Calculated properties

Compound, Functional, Remark, 0 K thermochemical threshold energy [eV]
gas-phase ion-pair formation e⁻ + LaH(NEtMe)2 → La(NEtMe)2⁺ (rearranged) + H⁻ + e⁻, PBE0-D3(BJ)//ωB97X-D3(BJ), not checked against measurements, 6.68
gas-phase dissociative electron attachment e⁻ + SiCpMe3 → SiMe3⁻ + Cp, CCSD(T)//ωB97X-D3(BJ), not checked against measurements, 2.39